Simulation summary

At the r2SCAN+rVV10 level, Pd_5/1T-SnS2 (monolayer) (lowest flat-lying form) (remark: the flat form isn't level) shows a shortest Pd-Pd distance within the cluster of 2.81 Å, a shortest distance to a surface S atom of 2.29 Å, a net Bader charge on the cluster of 0.71 e, a net Hirshfeld spin moment on the cluster of 0.0 μB and an adhesion energy against the free cluster frozen in this shape (positive if bound) of 10.37 eV.